First-principles data

r²SCAN+rVV10 gives Ta substituting for Cd in Cu2CdSiS4 [Pmn21] (1 in 4) a total spin magnetic moment of the cell of 1 μ_B and a maximum spin magnetic moment on a single atom of 0.547 μ_B.
r²SCAN predicts that a neutral vacancy on the manganese sublattice in rhodochrosite (manganous carbonate) (40-atom cell) has a total spin magnetic moment of the cell of 3 μ_B and a maximum spin magnetic moment on a single atom of 4.574 μ_B.
LDA predicts that tellurium incorporated on the chlorine sublattice (site 2 of 2) in orthorhombic ZrCs2I3Cl3 [Fmm2] (16.7% Te) (remark: doubtful: the moment doesn't fit the electron count, so bands are partly filled on this k-mesh) has a total spin magnetic moment of the cell of 0.689 μ_B and a maximum spin magnetic moment on a single atom of 0.218 μ_B.
LDA predicts that Sb substituting for Te in Mg2TeCl2 [R-3m] (14.3% Sb) (remark: doubtful: the moment doesn't fit the electron count, so bands are partly filled on this k-mesh) has a total spin magnetic moment of the cell of 0.554 μ_B and a maximum spin magnetic moment on a single atom of 0.217 μ_B.
GGA-PBEsol predicts that nitrogen incorporated on the oxygen sublattice (site 2 of 7) in monoclinic Li2Ti6O13 (lithium hexatitanate) [C2/m] (7.69% N) has a total spin magnetic moment of the cell of 1 μ_B and a maximum spin magnetic moment on a single atom of 0.517 μ_B.
optPBE-vdW predicts that magnesium incorporated on the aluminum sublattice (next to 4 P) in rhombohedral Al3InP3Sb [R3m] (1 in 12) (remark: doubtful: the moment doesn't fit the electron count, so bands are partly filled on this k-mesh) has a total spin magnetic moment of the cell of 0.556 μ_B and a maximum spin magnetic moment on a single atom of 0.054 μ_B.
r²SCAN predicts that carbon incorporated on the oxygen sublattice (next to 4 Gd) in pyrochlore gadolinium stannate (1 in 28) has a total spin magnetic moment of the cell of 58 μ_B and a maximum spin magnetic moment on a single atom of 6.942 μ_B.
LC-ωPBE predicts that germanium incorporated on the antimony sublattice in monoclinic La3SbO3 [C2/m] (25% Ge) (remark: doubtful: a missing or small moment may come from starting with too little spin, or none) has a total spin magnetic moment of the cell of 0.000 μ_B and a maximum spin magnetic moment on a single atom of 0.000 μ_B.
r²SCAN predicts that selenium incorporated on the bromine sublattice (site 2 of 2) in orthorhombic AuFr5Br4 [Fmmm] (1 in 12) has a total spin magnetic moment of the cell of 1 μ_B.
r²SCAN+rVV10 predicts that a neutral vacancy on the oxygen sublattice (next to 1 Fe) in rhombohedral FeBa3O4 [R-3c] (32-atom cell) has a total spin magnetic moment of the cell of 14 μ_B and a maximum spin magnetic moment on a single atom of 3.204 μ_B.
r²SCAN+rVV10 predicts that P substituting for Se in YTlSSe [P63mc] (1 in 8) (remark: doubtful: the moment doesn't fit the electron count, so bands are partly filled on this k-mesh) has a total spin magnetic moment of the cell of 0.560 μ_B and a maximum spin magnetic moment on a single atom of 0.187 μ_B.
AM05 gives tantalum incorporated on the zinc sublattice in LiNbO3-type zinc metatitanate (1 in 8) a total spin magnetic moment of the cell of 3 μ_B and a maximum spin magnetic moment on a single atom of 0.393 μ_B.
LDA gives platinum incorporated on the copper sublattice in tetragonal CuNiWTi [P4mm] (1 in 8) (remark: doubtful) a total spin magnetic moment of the cell of 0.000 μ_B.
HISS gives V substituting for W in SrWGaO5 [C2/c] (1 in 4) a total spin magnetic moment of the cell of 1 μ_B and a maximum spin magnetic moment on a single atom of 1.632 μ_B.
r²SCAN predicts that a neutral vacancy on the indium sublattice (site 4 of 4) in monoclinic In4ScN5 [Cm] (30-atom cell) has a total spin magnetic moment of the cell of 3 μ_B and a maximum spin magnetic moment on a single atom of 0.730 μ_B.
GGA-PBEsol predicts that tin incorporated on the indium sublattice in tetragonal InPO4 (indium orthophosphate) [I41/amd] (1 in 6) (remark: doubtful) has a total spin magnetic moment of the cell of 0.108 μ_B and a maximum spin magnetic moment on a single atom of 0.035 μ_B.